Computed values

Within HSE06 (relaxed in HSE06) + transition-state theory with r²SCAN prefactors, a-InGaZnO₄:H_i (averaged over samples) (remark: a learned potential made the glass; the activation energy is too high, to judge by measurements) is found to have a log₁₀(D / cm² s⁻¹) at 100 °C for E_F = E_CBM, including trapping at q = -1 of -19.0, a log₁₀(D / cm² s⁻¹) at 200 °C for E_F = E_CBM, including trapping at q = -1 of -15.2, a log₁₀(D / cm² s⁻¹) at 300 °C for E_F = E_CBM, including trapping at q = -1 of -12.8 and a log₁₀(D / cm² s⁻¹) at 400 °C for E_F = E_CBM, including trapping at q = -1 of -11.1.